{"formula": "SrLaGe4", "sg": "I-4m2", "case": "(100) surface, 4.5 Å film", "xc": "PET-OMAD-S (machine-learned potential)", "E_surf [J m-2]": 0.67}
{"formula": "Ru₂IrSi₃ (101) surface", "sg": "P4/mmm", "case": "8.4 Å thick film", "xc": "PBEsol", "E_surf [J m-2]": 2.12}
{"formula": "Sr₂MgPt₂Sn₃ (010) surface", "sg": "Cm", "case": "6.6 Å thick film", "xc": "PET-OMat-S (machine-learned potential)", "E_surf [J m-2]": 0.78}
{"formula": "Sr₂Ag₂NiO₂Se₂ (100) surface", "sg": "I4/mmm", "case": "7.9 Å thick film", "xc": "PBEsol", "E_surf [J m-2]": 0.85}
{"formula": "In₃Te (001) surface", "sg": "Pnma", "case": "12.9 Å thick film", "xc": "PBEsol", "E_surf [J m-2]": 0.32}
{"formula": "Fe₂Ir (110) surface", "sg": "C2/m", "case": "10.5 Å thick film", "xc": "HSE06", "remark": "doubtful: it includes the strain energy of another functional's geometry", "E_surf [J m-2]": 2.51}
{"formula": "Pt₅Al (100) surface", "sg": "C2/m", "case": "5.7 Å thick film", "xc": "HISS", "remark": "doubtful: it includes the strain energy of another functional's geometry", "E_surf [J m-2]": 1.70}
{"formula": "Mg₃HfTi₂N₆ (010) surface", "sg": "C2/m", "case": "4.6 Å thick film", "xc": "PET-OMAD-S+D3(BJ) (machine-learned potential)", "E_surf [J m-2]": 3.53}
{"formula": "CaSn₂Te₃ (101̄0) surface", "sg": "P3̄m1", "case": "7.7 Å thick film", "xc": "PBEsol", "E_surf [J m-2]": 0.49}
{"formula": "Sr₂Pt₂GaAl (110) surface", "sg": "Ibam", "case": "11.4 Å thick film", "xc": "HSE06", "remark": "doubtful: it includes the strain energy of another functional's geometry", "E_surf [J m-2]": 0.85}
{"formula": "K2NaNbO4", "sg": "I-4", "case": "(100) surface, 11.4 Å film", "xc": "BEEF-vdW", "remark": "doubtful: it includes the strain energy of another functional's geometry", "E_surf [J m-2]": 0.45}
{"formula": "clinopyroxene cobalt metagermanate (001) surface", "case": "9.9 Å thick film", "xc": "r2SCAN+rVV10", "remark": "doubtful: it includes the strain energy of another functional's geometry", "E_surf [J m-2]": 1.46}